{"formula": "O vacancy near the interface of SiO2 on 4H-SiC, polar (0001)/(000-1) faces", "case": "SiO2/4H-SiC interface #2 (C-face, (000-1)), 4.3 Å on the amorphous SiO2 side, bonded to 2 Si", "xc": "HISS", "remark": "one site in one model; shallow levels aren't counted", "most stable charge state from the VBM to the CBM of 4H-SiC [e]": 0.00}
{"formula": "gas-phase ion-pair formation e⁻ + Si(OH)(OEt) → Si(OH)⁺ + OEt⁻ + e⁻", "xc": "r²SCAN-D4//ωB97X-D3(BJ)", "remark": "not checked against measurements", "thermochemical threshold E_th(0 K) [eV]": 9.85}
{"formula": "palladium sulfide (Pd3S)", "sg": "Cmcm, orthorhombic", "case": "r2SCAN-relaxed structure, b < c < a", "xc": "HSE06", "v_F (Fermi-surface average) [×10⁵ m/s]": 6.15}
{"formula": "thermal ALD of Ni2Si on Ni-terminated δ-Ni2Si(100) (axes b < a < c) from NiCp(NO), then SiH3CH3", "case": "doses: 10 Pa for 2 s then 100 Pa for 10 s, with 5 s purges", "xc": "a mean-field microkinetic model on rev-vdW-DF2 (worse than guessing on published processes)", "remark": "this model missed its lab check; the precursor already loosens a ligand as it lands; the model has no sink for the precursor's carbon, so any that stays limits growth; saturation is unsure, as dense layers rebuild the surface; no growth of Ni2Si, with solid C favoured; that may be false, as this functional puts deposition too far uphill; a gap in growth may be false, as a full layer can jam in the model", "net GPC (Ni, 300 °C) [atoms/nm²]": 0.00, "net GPC (Si, 300 °C) [atoms/nm²]": 0.00, "net GPC (Ni, 400 °C) [atoms/nm²]": 0.00, "net GPC (Si, 400 °C) [atoms/nm²]": 0.00}
{"formula": "the gas-phase ion-pair formation e⁻ + Si(NH2)(OMe)3 → Si(NH2)(OMe)2⁺ + OCH3⁻ + e⁻", "xc": "r²SCAN-D4//ωB97X-D3(BJ)", "remark": "not checked against measurements", "thermochemical threshold E_th(0 K) [eV]": 9.48}
{"formula": "R-stacked bilayer of trigonal prismatic WS2 with the top-layer anions directly above the bottom-layer metal atoms", "case": "biaxial strain of +1%, stacking sequence read from the bottom up, capital letters denote anions", "xc": "rev-vdW-DF2", "remark": "not checked against measurements", "valence-band maximum (VBM) vs. vacuum above the slab [eV]": -5.518, "conduction band edge E_c relative to the vacuum level on the upper side [eV]": -4.296}
{"formula": "a-In–Ga–Zn–O with cation ratio In:Ga:Zn = 10:1:1", "case": "O atom (bonded to 2 In and 1 Ga at 1.84 to 2.26 Å), quenched structure 4, no defects", "xc": "LAK on r²SCAN geometries", "remark": "such values missed their lab check; a learned potential made the glass", "C_Q(¹⁷O) [MHz]": 5.06}
{"formula": "CoCp(CO)2 adsorbed on fluorinated wurtzite ZnO(10-10), with 11.9 F per nm²", "case": "associative (non-dissociative) adsorption at 0.75 nm⁻²", "xc": "r²SCAN+rVV10", "remark": "the surface is metastable, as it has a lower form; a bond of the surface opens", "slab deformation energy [eV]": 1.00, "adsorbate preparation energy [eV]": 0.10, "ΔE_int of the deformed adsorbate and slab [eV]": -2.41, "dispersion component of the adsorption energy from the nonlocal correlation functional [eV]": -0.40}
{"formula": "methylated a-SiO2 representing SiOCH, with surface densities of 2.8 nm⁻² for Si-CH3 and 1.4 nm⁻² for OH", "case": "reaction O-H* + MoO2Cl2 → O-MoO2Cl* + HCl at a full inhibitor layer of butylphosphonic acid (bound by BuPO3H2 + OH* → PC4H10O3* + H2O; 0.7 per nm²), surface cell area 1.45 nm²", "xc": "optB88-vdW//r²SCAN+rVV10", "remark": "not checked against measurements; one patch of a glass that a learned potential made; the slab may have a lower form", "energy change of reaction from isolated reactants to adsorbed products [eV]": 0.11}
{"formula": "BH2OC(CH3)(CHC(CH3)(O)) adsorbed on Ru(10-11)", "xc": "r²SCAN+rVV10//rev-vdW-DF2", "remark": "the same calculation in rev-vdW-DF2 missed its lab check; some starts fell apart, so it may be short-lived", "adsorption energy E_ads (negative = bound) [eV]": -3.45, "formation energy with BH3(g), H2O(g), CH4(g) and H2(g) as reference species [eV]": 0.81}
{"formula": "intermediate in the aqueous cleavage of the In-Sb bond of InCl2(H2O)-SbH2 (a cluster model of InSb) by acid hydrolysis with H3O⁺", "case": "3 further explicit waters, etchant at 1 mol/L, hydrolysis; at this point: with the bond whole and no new group other than water on the metal", "xc": "B3LYP-D4/C-PCM", "indium–antimony separation along the bond to the leaving group [angstrom]": 2.929}
{"formula": "H2S on θ-TaN(0001) carrying a complete NH overlayer in the lattice sites of the next N layer", "case": "associative (non-dissociative) adsorption at 1.12 nm⁻²", "xc": "RPA@PBEsol//r²SCAN+rVV10", "remark": "not checked against measurements; an idealized termination", "adsorption energy (negative if bound) [eV]": -0.17}